Calculated properties

[r2SCAN+rVV10] ScOF (#62), point defect N_O, 1 of 16 replaced: total magnetization of the cell = 1 μ_B, maximum local spin moment = 0.736 μ_B
[r2SCAN+rVV10] CaMn2SnO6 (#146), point defect Cd_Mn (site 2 of 2), 1 of 8 replaced: total magnetization of the cell = 27 μ_B, maximum local spin moment = 4.127 μ_B
[r²SCAN] Ag2ZnSnS4 (I-42m), Br substituting for S, 1 in 16 (remark: doubtful): total magnetization of the cell = 0.111 μ_B, maximum local spin moment = 0.022 μ_B
[HSE12s] VCrPd14 (#123), point defect Vac_Pd⁰ (site 3 of 5), cell size N_atoms = 32 (remark: doubtful): total magnetization of the cell = 6.352 μ_B
[TM] LaGe2TaO8 (#82), point defect Al_Ge (site 1 of 2), 1 of 4 replaced: total magnetization of the cell = 0.974 μ_B, maximum local spin moment = 0.200 μ_B
[HSE] hexagonal Gd2O3 (P-3m1), F substituting for O (6-fold site), 1 in 18 (remark: doubtful): total magnetization of the cell = 84.02 μ_B, maximum local spin moment = 6.849 μ_B
[PBEsol+U] Sr2PbO4-type Cd2SnO4, point defect Au_Sn, 1 of 4 replaced (remark: doubtful): total magnetization of the cell = 0.438 μ_B, maximum local spin moment = 0.156 μ_B
[r2SCAN+D3(BJ)] GeS2 (#137), point defect Bi_S, 1 of 16 replaced (remark: doubtful: the moment doesn't fit the electron count, so bands are partly filled on this k-mesh): total magnetization of the cell = 0.556 μ_B, maximum local spin moment = 0.199 μ_B
[AM05] SrTiVO5 (#15), point defect Rb_Sr, 1 of 4 replaced: total magnetization of the cell = 2.999 μ_B
[r²SCAN] In6GaP4As3 (#8), point defect V_As⁰ (next to 1 Ga and 3 In), cell size N_atoms = 42 (remark: doubtful: the moment doesn't fit the electron count, so bands are partly filled on this k-mesh): total magnetization of the cell = 0.875 μ_B, maximum local spin moment = 0.094 μ_B
[GGA-PBEsol] BeGaAlSe4 (#82), point defect V_Al⁰, cell size N_atoms = 56: total magnetization of the cell = 2.987 μ_B, maximum local spin moment = 0.293 μ_B
[GGA-PBEsol] CsCl-type ScIr, point defect V_Ir⁰, cell size N_atoms = 32 (remark: doubtful: the moment doesn't fit the electron count, so bands are partly filled on this k-mesh): total magnetization of the cell = 0.865 μ_B, maximum local spin moment = 0.030 μ_B
[r²SCAN] TiTa3O6 (#148), point defect H_i⁰, cell size N_atoms = 40: total magnetization of the cell = 1 μ_B, maximum local spin moment = 0.191 μ_B
[TASK] Rb2PtBr2I4 (#139), point defect Se_Br, 1 of 8 replaced: total magnetization of the cell = 0.997 μ_B, maximum local spin moment = 0.526 μ_B
[r2SCAN+rVV10] Rb3MnH5 (#140), point defect Cr_Mn, 1 of 4 replaced (remark: not the ground state): total magnetization of the cell = 19 μ_B, maximum local spin moment = 3.672 μ_B
[r2SCAN+D4] CaCu2O4 (#53), point defect Hg_Cu, 1 of 8 replaced: total magnetization of the cell = 1 μ_B, maximum local spin moment = 0.201 μ_B
[GGA-PBEsol] ordered Mg0.25Zn0.75Se0.75Te0.25 (#160), point defect Cu_Zn (site 3 of 3), 1 of 12 replaced (remark: doubtful: the moment doesn't fit the electron count, so bands are partly filled on this k-mesh): total magnetization of the cell = 0.556 μ_B, maximum local spin moment = 0.114 μ_B
[MS1] Si6C5Ge (#21), point defect V_Si⁰ (4-fold site), cell size N_atoms = 48: total magnetization of the cell = 2 μ_B, maximum local spin moment = 0.284 μ_B
[OFR2] KMnCl3 (#140), point defect V_Mn⁰, cell size N_atoms = 30: total magnetization of the cell = 3 μ_B, maximum local spin moment = 4.344 μ_B
[GGA-PBEsol] Cs2PdH4 (#136), point defect V_H⁰ (site 2 of 2), cell size N_atoms = 28: total magnetization of the cell = 1.001 μ_B, maximum local spin moment = 0.285 μ_B
[vdW-DF2] chalcopyrite CuGaSe2 (I-42d), Cr substituting for Cu, 1 in 8: total magnetization of the cell = 4.926 μ_B, maximum local spin moment = 4.102 μ_B
[r2SCAN+D3(BJ)] Na2HgSnSe4 (#82), point defect Ag_Hg, 1 of 4 replaced: total magnetization of the cell = 1 μ_B, maximum local spin moment = 0.202 μ_B
[r²SCAN] glaserite-type Rb3LuP2O8, point defect V_P⁰, cell size N_atoms = 42: total magnetization of the cell = 1 μ_B, maximum local spin moment = 0.456 μ_B
[HISS] Ba2HfFeO6 (Fm-3m), neutral Ba vacancy, 30-atom cell: total magnetization of the cell = 10 μ_B, maximum local spin moment = 3.656 μ_B
[r²SCAN] ZnCrAlS4 (#74), point defect Cr_Al⁰, cell size N_atoms = 28: total magnetization of the cell = 15 μ_B, maximum local spin moment = 2.889 μ_B
[r2SCAN+D3(BJ)-ATM] M'-YTaO4, point defect Na_Ta, Na doping level: 12.5%: total magnetization of the cell = 4 μ_B, maximum local spin moment = 0.812 μ_B
[r²SCAN] Na5PuO6 (C2/m), P substituting for O (site 1 of 2), 1 in 18: total magnetization of the cell = 3.999 μ_B, maximum local spin moment = 1.547 μ_B
[HSE] MgNiN (P42/mmc), Mn substituting for Mg, 1 in 8 (remark: doubtful): total magnetization of the cell = 2.995 μ_B, maximum local spin moment = 3.824 μ_B
[AM05] Na2MoF6 (#162), point defect Na_i⁰, cell size N_atoms = 27: total magnetization of the cell = 6.999 μ_B, maximum local spin moment = 1.969 μ_B
[mBEEF] HfTiSe4 (Imma), neutral F interstitial, 24-atom cell (remark: doubtful): total magnetization of the cell = 0.442 μ_B, maximum local spin moment = 0.150 μ_B
[HLE17] ErH2O2Cl (#11), point defect Lu_Er, 1 of 4 replaced: total magnetization of the cell = 9 μ_B, maximum local spin moment = 2.716 μ_B
[HSE] Co4NiSi5 (P4/m), neutral Si-on-Co antisite, 30-atom cell (remark: doubtful): total magnetization of the cell = 5.336 μ_B